Calculated properties

Crystal; Space group; System; Method; Remark; Result
monoclinic Ca2Sc2AlZn7; Pm; widely separated impurity pair; PBEsol; doubtful: the average over energy may be far from the value at the Fermi level itself, and can even change the other way; DOS near EF (about ±0.4 eV) 0.578 states/eV per atom
orthorhombic MnAl6; Cmcm; Ga_Mn, on 1 of 4 sublattice sites; PBEsol; -; DOS near EF (about ±0.4 eV) 0.420 states/eV per atom
tetragonal Ta4FeP; P4/mcc; -; LDA; -; DOS near EF (about ±0.4 eV) 0.856 states/eV per atom
trigonal Mo2CrRuN4; P3m1; v_Ru⁰, calculated in a cell of 32 atoms; PBEsol; -; DOS near EF (about ±0.4 eV) 0.504 states/eV per atom
Pt2Ni8Ga; C2/m; -; mTASK; -; "DOS near EF (about ±0.4 eV) 0.921 states/eV per atom; near-EF spin polarization -66.83 %; largest local spin magnetic moment μ_spin 0.801 Bohr magnetons"
tetragonal MgY2Al; P4/mmm; Zn_Al, on 1 of 8 sublattice sites; SG4; -; DOS near EF (about ±0.4 eV) 0.764 states/eV per atom
tetragonal Sc4NiIn3; P4/mmm; Sn_In (site 1 of 2), on 1 of 12 sublattice sites; PBEsol; -; "DOS near EF (about ±0.4 eV) 0.719 states/eV per atom; near-EF spin polarization 6.95 %; largest local spin magnetic moment μ_spin 0.322 Bohr magnetons"
tetragonal Sc4CSe2S; I-4m2; -; BLYP; -; DOS near EF (about ±0.4 eV) 0.418 states/eV per atom
Hf2TaAg; Ama2; -; HSE06; -; DOS near EF (about ±0.4 eV) 0.588 states/eV per atom
V4AuC2S; P-6m2; Ti substituting for V (site 2 of 2), 1 in 16; r²SCAN+rVV10; -; DOS near EF (about ±0.4 eV) 0.603 states/eV per atom
tetragonal Ti2CrRh; P4/mmm; -; r²SCAN+rVV10; -; DOS near EF (about ±0.4 eV) 0.772 states/eV per atom
tetragonal SrPd2GaSi; P4/nmm; In_Si, on 1 of 8 sublattice sites; PBEsol; -; DOS near EF (about ±0.4 eV) 0.517 states/eV per atom
orthorhombic Ni2In5Au3Ag2; Imm2; -; r²SCAN; -; DOS near EF (about ±0.4 eV) 0.372 states/eV per atom
orthorhombic Nb8As3P5; Pmm2; Ta_Nb (site 8 of 8), dopant: Ta, 12.5%; HSE06; -; DOS near EF (about ±0.4 eV) 0.162 states/eV per atom
tetragonal Ti4Ta4C7N; I-42m; middle dopant–dopant configuration; r²SCAN+SOC; -; DOS near EF (about ±0.4 eV) 0.294 states/eV per atom
Ir3B2; Fdd2; neutral Ir-on-B antisite, 30-atom cell; r²SCAN; -; DOS near EF (about ±0.4 eV) 0.521 states/eV per atom
monoclinic Ca2Fe2Ge2N; C2/m; -; LDA; -; DOS near EF (about ±0.4 eV) 0.512 states/eV per atom
orthorhombic GaAlNAs; P222_1; v_As⁰, calculated in a cell of 32 atoms; r²SCAN+D3(BJ)-ATM; -; DOS near EF (about ±0.4 eV) 0.132 states/eV per atom
triclinic TaNbC2; P-1; v_C⁰ (site 2 of 5), calculated in a cell of 32 atoms; r²SCAN; -; DOS near EF (about ±0.4 eV) 0.339 states/eV per atom
rhombohedral Ti2W2C3; R3m; Nb_Ti (3-fold site), on 1 of 8 sublattice sites; r²SCAN; -; DOS near EF (about ±0.4 eV) 0.389 states/eV per atom
tetragonal TaW2Mo4; I4mm; -; r²SCAN; -; DOS near EF (about ±0.4 eV) 0.434 states/eV per atom
Ta8Cr; I4/mmm; neutral Ta vacancy (8-fold site), 27-atom cell; PBEsol; -; DOS near EF (about ±0.4 eV) 1.212 states/eV per atom
hexagonal V2Cl3Br3; P-62m; Mg_V, on 1 of 6 sublattice sites; BEEF-vdW; -; "DOS near EF (about ±0.4 eV) 0.565 states/eV per atom; near-EF spin polarization 98.47 %; total magnetization of the cell 9 Bohr magnetons; largest local spin magnetic moment μ_spin 1.884 Bohr magnetons"
monoclinic Ti8Ge4AlSnPb2; C2/m; -; HSE06; -; DOS near EF (about ±0.4 eV) 0.458 states/eV per atom
monoclinic CaCu4In8; C2/m; Cu_In⁰ (10-fold site), calculated in a cell of 26 atoms; r²SCAN; -; DOS near EF (about ±0.4 eV) 0.308 states/eV per atom
tetragonal CaPtIn5; P4/mmm; Fe_Pt, on 1 of 4 sublattice sites; PBEsol; -; "DOS near EF (about ±0.4 eV) 0.399 states/eV per atom; near-EF spin polarization -13.24 %; total magnetization of the cell 1.373 Bohr magnetons; largest local spin magnetic moment μ_spin 1.583 Bohr magnetons"
trigonal Ba3Sc2ZrO9; P-3m1; Mg_Sc, dopant: Mg, 25%; r²SCAN+D3(BJ)-ATM; -; DOS near EF (about ±0.4 eV) 0.894 states/eV per atom
B2 PdAl; Pm-3m; Bi substituting for Al, 1 in 16; HSE06; -; DOS near EF (about ±0.4 eV) 0.275 states/eV per atom
rhombohedral Ta2Mn3Ge; R-3m; -; HSE06; doubtful: the cell isn't fully relaxed; "DOS near EF (about ±0.4 eV) 0.605 states/eV per atom; near-EF spin polarization 28.26 %; largest local spin magnetic moment μ_spin 3.542 Bohr magnetons"
orthorhombic Ti3InN; Cmmm; As_N, on 1 of 6 sublattice sites; HSE12; -; DOS near EF (about ±0.4 eV) 0.417 states/eV per atom
rhombohedral SrMgSc2Au4; R-3m; Hf_Sc, on 1 of 8 sublattice sites; r²SCAN; -; DOS near EF (about ±0.4 eV) 0.579 states/eV per atom
tetragonal Ca2MgNi2; P4/mbm; v_Ni⁰, calculated in a cell of 30 atoms; r²SCAN; -; DOS near EF (about ±0.4 eV) 0.620 states/eV per atom